{"compound": "ordered Mg₀.₁₂₅Cd₀.₈₇₅S₀.₁₂₅Se₀.₈₇₅", "space_group": "P3m1, #156", "method": "PBEsol", "CBM effective mass [m_0]": 0.08}